Simulation summary

formula & symmetry & system & theory & remark & Bader charge of the Ru atom (defect charge -1) [e] & Bader charge of the Ru atom (defect charge -2) [e] \\
\hline
ordered In0.5Al0.5P & #115 & Ru(In) defect & r²SCAN & this charge state isn't settled & 0.19 & 0.14 \\